Computed values

| crystal | system | functional | remark | result |
|---|---|---|---|---|
| dried amorphous SiO2, with strained, exposed Si and 1.4 free OH per nm² | reaction GeH4 → GeH3* + H* (opening one of the surface's Si-O bonds), 1.45 nm² cell | HSE06-D3(BJ)//r2SCAN+rVV10 | not checked against measurements; one patch of a glass that a learned potential made; the slab has a lower form | reaction energy from the separated reactants to the adsorbed products -1.16 eV |
| dissociation of adsorbed MoOF into adsorbed MoF and O on C-precovered Mo(110) (8.9 C atoms per nm²) | 1.12 nm² cell | optB88-vdW//rev-vdW-DF2 | this method puts whole depositions too far uphill; the surface itself rearranges; the layer rearranges into a higher form than its reference, and a lower one may exist; an adsorbed state may be short-lived; the layer has a lower arrangement that the search missed; may include a further rebuilding of the surface | ΔE<sub>rxn</sub> (species adsorbed separately) -0.82 eV |
| the reaction CH2C(O)CHCHCHCH* + O* → CHCHCHCHC(CH)O* + OH* on Ir(211) | - | optB88-vdW//rev-vdW-DF2 | not checked against measurements | ΔE<sub>rxn</sub> (species adsorbed separately) 0.08 eV |
| reaction CH<sub>2</sub>CH* + O* → CH<sub>2</sub>C* + OH* on the Rh(111) surface | - | r2SCAN+rVV10//rev-vdW-DF2 | not checked against measurements; the slab's lower magnetic state isn't used | ΔE<sub>rxn</sub> (species adsorbed separately) -0.25 eV |
| Ru(0001) with its terrace covered by 4.0 F per nm² | etch step *RuO3 + *F → RuO3F(g) (the Ru is an adatom, and takes F from the terrace), 1.01 nm² cell | r2SCAN+rVV10 | not checked against measurements | E(adsorbed product, lowest form found) − E(reactant state) 0.54 eV |
| the reaction BN* → B* + N* on Co/Si-terminated CoSi(100) | - | rev-vdW-DF2 | not checked against measurements | ΔE<sub>rxn</sub> (species adsorbed separately) 1.37 eV |
| Cu<sub>2</sub>O(100) with 5.6 bridging OH/nm² (model of native copper oxide) | reaction Mo(cht)(CO)3 → Mo(cht)(CO)2* + CO (Mo(cht)(CO)3 = tricarbonyl(cycloheptatriene)molybdenum), 1.43 nm² cell | optB88-vdW//r2SCAN+rVV10 | not checked against measurements | reaction energy from the separated reactants to the adsorbed products -0.05 eV; E(separated products) − E(separated reactants) 0.32 eV; energy of desorption of the volatile product 0.37 eV |
| hydroxylated m-ZrO<sub>2</sub>(-111) slab carrying 4.5 bridging OH per nm² | reaction O-H* + HfCl4 → O-HfCl3* + HCl at a full inhibitor layer of (dimethylamino)trimethylsilane (bound by SiMe3(NMe2) + H* → SiC3H9* + C2H7N; 3.0 per nm²), 1.33 nm² cell | ωB97M-V//r2SCAN+rVV10 | not checked against measurements; the separated products may be too high | E(separated products) − E(separated reactants) 1.83 eV |